First-principles data

A complex of a substitutional silicon impurity at the aluminum site and an aluminum vacancy in α-Al2O3 (charge -1, spin 1/2, about C1 symmetry, nucleus: Al with 6 O at 1.84 to 1.99 Å, 1.99 Å from the atom with the most spin) was studied in r2SCAN on HSE06 geometries (remark: the isotropic part lacks core polarization), where its ²⁷Al isotropic hyperfine coupling constant equals -12.3 MHz and its ²⁷Al dipolar hyperfine coupling b (A_∥ = a_iso + 2b) equals 0.70 MHz.

Within DD-PBE0 on HSE06 geometries, a native nitrogen interstitial in 2H-AlN (charge +1, spin 1, about Cs symmetry, nucleus: Al with 4 N at 1.90 to 1.91 Å, 2.77 Å from the atom with the most spin) (remark: the isotropic part lacks core polarization) is found to have a ²⁷Al isotropic hyperfine coupling constant of -2.27 MHz and a ²⁷Al dipolar hyperfine coupling b (A_∥ = a_iso + 2b) of 0.55 MHz.